{"compound": "MgAg2Zn3", "space_group": "P6/mmm", "method": "OFR2", "density of states within about 0.2 eV of the Fermi level [states/eV per atom]": 0.295}
{"compound": "CuAuAgIn2", "space_group": "P3m1", "method": "PBEsol", "density of states within about 0.2 eV of the Fermi level [states/eV per atom]": 0.267}
{"compound": "hexagonal Ba2InAuAs2", "space_group": "P-6m2", "system": "at the lattice parameters of Ba2AgAuAs2", "method": "PBEsol", "density of states within about 0.2 eV of the Fermi level [states/eV per atom]": 0.617}
{"compound": "tetragonal MgCuZnCdSe4", "space_group": "I-4", "system": "at 4 gigapascals", "method": "optB86b-vdW", "density of states within about 0.2 eV of the Fermi level [states/eV per atom]": 0.606}
{"compound": "orthorhombic CaRu2C2", "space_group": "Fddd", "method": "HSE06", "density of states within about 0.2 eV of the Fermi level [states/eV per atom]": 0.117}
{"compound": "orthorhombic ordered MnS0.5Te0.5", "space_group": "Pmn21", "system": "at 1.5 gigapascals", "method": "PBEsol", "density of states within about 0.2 eV of the Fermi level [states/eV per atom]": 0.755, "spin polarisation near the Fermi level [%]": -25.64, "largest spin moment on one atom [μB]": 4.001}
{"compound": "orthorhombic PdGeTe", "space_group": "Pmn21", "method": "WC", "density of states within about 0.2 eV of the Fermi level [states/eV per atom]": 0.370}
{"compound": "HfZrMo2", "space_group": "P4/mmm", "method": "HSE06", "density of states within about 0.2 eV of the Fermi level [states/eV per atom]": 1.407, "mean Fermi velocity [10⁵ m/s]": 4.617, "elastic constant C11 [GPa]": 173.8, "elastic constant C12 [GPa]": 155.4, "elastic constant C13 [GPa]": 160.9, "elastic constant C33 [GPa]": 169.6}
{"compound": "tetragonal Ca2LaCu", "space_group": "P4mm", "method": "mBEEF", "density of states within about 0.2 eV of the Fermi level [states/eV per atom]": 1.155, "mean Fermi velocity [10⁵ m/s]": 2.343}
{"compound": "orthorhombic VCr3B2", "space_group": "Fmm2", "method": "vdW-DF3-opt2", "density of states within about 0.2 eV of the Fermi level [states/eV per atom]": 0.821}
{"compound": "tetragonal Y2AsBi", "space_group": "P4/nmm", "method": "r²SCAN", "density of states within about 0.2 eV of the Fermi level [states/eV per atom]": 0.186}
{"compound": "tetragonal MoRu", "space_group": "P4/nmm", "method": "SOGGA11", "density of states within about 0.2 eV of the Fermi level [states/eV per atom]": 0.980, "mean Fermi velocity [10⁵ m/s]": 3.754}
{"compound": "cubic YAuZnIn", "space_group": "F-43m", "system": "at the lattice parameters of ScAuZnIn", "method": "HSE06", "density of states within about 0.2 eV of the Fermi level [states/eV per atom]": 0.257, "mean Fermi velocity [10⁵ m/s]": 10.30}
{"compound": "cubic Hf4N", "space_group": "Pm-3m", "system": "ε = -2.25% along [001], all other strain components zero", "method": "PBEsol", "density of states within about 0.2 eV of the Fermi level [states/eV per atom]": 0.827, "energy relative to the unstrained cell [meV/atom]": 7.432, "uniaxial stress, positive in tension [GPa]": -6.388}
{"compound": "tetragonal LaN2", "space_group": "I4/mmm", "method": "OFR2", "density of states within about 0.2 eV of the Fermi level [states/eV per atom]": 0.641, "mean Fermi velocity [10⁵ m/s]": 4.615}
{"compound": "Au2ZnGa2", "space_group": "P-3m1", "system": "on the lattice of Pt2ZnGa2", "method": "MS0", "density of states within about 0.2 eV of the Fermi level [states/eV per atom]": 0.231}
{"compound": "tetragonal Pt3CuAl2", "space_group": "P4/mmm", "system": "at the lattice parameters of Rh3CuAl2", "method": "r²SCAN", "density of states within about 0.2 eV of the Fermi level [states/eV per atom]": 0.351, "Drude plasma energy (mean over directions) [eV]": 6.878, "Drude plasma energy (in the basal plane) [eV]": 6.912, "Drude plasma energy (along c) [eV]": 6.810, "resistivity times mean free path, ρλ (mean over directions) [10⁻¹⁶ Ω m²]": 8.754, "resistivity times mean free path, ρλ (in the basal plane) [10⁻¹⁶ Ω m²]": 8.557}
{"compound": "orthorhombic TaNb2V2Mo", "space_group": "Cmmm", "method": "PBEsol+SOC", "density of states within about 0.2 eV of the Fermi level [states/eV per atom]": 1.360}
{"compound": "tetragonal MgVGe", "space_group": "P4/nmm", "method": "LDA", "density of states within about 0.2 eV of the Fermi level [states/eV per atom]": 0.515}
{"compound": "tetragonal Sc2BiO2", "space_group": "I4/mmm", "system": "at the lattice parameters of Y2BiO2", "method": "PBEsol+SOC", "density of states within about 0.2 eV of the Fermi level [states/eV per atom]": 0.157}
{"compound": "monoclinic MgAgAl4", "space_group": "C2/m", "method": "HSE06", "density of states within about 0.2 eV of the Fermi level [states/eV per atom]": 0.287}
{"compound": "LuTiGe", "space_group": "P4/nmm", "method": "LDA", "density of states within about 0.2 eV of the Fermi level [states/eV per atom]": 0.884}
{"compound": "orthorhombic RuAg", "space_group": "Pmma", "method": "r²SCAN+rVV10", "density of states within about 0.2 eV of the Fermi level [states/eV per atom]": 0.953, "mean Fermi velocity [10⁵ m/s]": 3.173}
{"compound": "orthorhombic Ga", "space_group": "Cmcm", "system": "at 12 gigapascals", "method": "LDA", "density of states within about 0.2 eV of the Fermi level [states/eV per atom]": 0.316}